First-principles data

crystal, space group, case, functional, remark, result
tetragonal Zr3ZnAl2, "P4/mmm, No. 123", -, HSE06 hybrid DFT, -, density of states within about 0.2 eV of the Fermi level 0.677 states/eV per atom
HfIr2Ga, I4/mmm, -0.8% biaxial strain in the (001) plane, DFT-LDA, -, "density of states within about 0.2 eV of the Fermi level 0.245 states/eV per atom; mean Fermi velocity 8.572 10⁵ m/s; energy relative to the unstrained cell 2.239 meV/atom; mean in-plane stress, positive in tension -2.622 GPa"
Mg2AuN, R-3m, -, mTASK, -, density of states within about 0.2 eV of the Fermi level 0.146 states/eV per atom
hexagonal Zr6Ga2P, "P-62m, No. 189", -, DFT (PBEsol), -, density of states within about 0.2 eV of the Fermi level 0.965 states/eV per atom; shear modulus (Hill average) 65.04 GPa; Young's modulus (Hill average) 166.6 GPa; elastic constant C11 214.1 GPa; elastic constant C12 80.56 GPa; elastic constant C13 89.03 GPa
tetragonal WAuNi2, "I-4m2, No. 119", -, r2SCAN meta-GGA, -, density of states within about 0.2 eV of the Fermi level 0.710 states/eV per atom; mean Fermi velocity 2.886 10⁵ m/s
tetragonal TiNbO4, "I-4m2, No. 119", "+2% uniaxial strain along [001], other dimensions held", r2SCAN meta-GGA, -, "density of states within about 0.2 eV of the Fermi level 0.404 states/eV per atom; spin polarisation near the Fermi level 77.20 %; largest spin moment on one atom 0.457 μB; energy relative to the unstrained cell 3.049 meV/atom; uniaxial stress, positive in tension 3.740 GPa"
sudovikovite (platinum(IV) selenide), -, +0.75% shear strain between [11-20] and [0001], r2SCAN+D3(BJ), -, density of states within about 0.2 eV of the Fermi level 0.140 states/eV per atom; energy relative to the unstrained cell 0.101 meV/atom; shear stress 0.204 GPa
orthorhombic PtAsS, "Pmn21, No. 31", -, DFT-LDA, -, density of states within about 0.2 eV of the Fermi level 0.568 states/eV per atom
tetragonal SrPdAl3, "I4mm, No. 107", +1.12% shear strain between [001] and [110], LAK, -, density of states within about 0.2 eV of the Fermi level 0.406 states/eV per atom
hexagonal Y3RhGa3Si2, "P-62m, No. 189", -, SOGGA, -, density of states within about 0.2 eV of the Fermi level 0.257 states/eV per atom
cubic ScZrRuCo, "F-43m, No. 216", on the lattice of ScZrRuIr, r2SCAN meta-GGA, "doubtful: the cells may be in different spin or electronic states, so their differences needn't come from the stated change", density of states within about 0.2 eV of the Fermi level 0.386 states/eV per atom; mean Fermi velocity 5.028 10⁵ m/s
tetragonal Hf2PtPd, "P4/mmm, No. 123", -, optB88-vdW, -, density of states within about 0.2 eV of the Fermi level 0.884 states/eV per atom; mean Fermi velocity 5.418 10⁵ m/s
cubic Sc3Ga, "Pm-3m, No. 221", -, TPSS, -, density of states within about 0.2 eV of the Fermi level 1.603 states/eV per atom; mean Fermi velocity 1.932 10⁵ m/s
ZrFe5O3, P31m, on the lattice of ZrTi5O3, r2SCAN meta-GGA, -, density of states within about 0.2 eV of the Fermi level 0.476 states/eV per atom; spin polarisation near the Fermi level -77.72 %; largest spin moment on one atom 3.304 μB
SrGaB2O6, R-3, -, r2SCAN+D4, -, density of states within about 0.2 eV of the Fermi level 0.716 states/eV per atom
tetragonal TaIrCu2, "I4/mmm, No. 139", -, HSE06 hybrid DFT, -, density of states within about 0.2 eV of the Fermi level 0.400 states/eV per atom; mean Fermi velocity 5.852 10⁵ m/s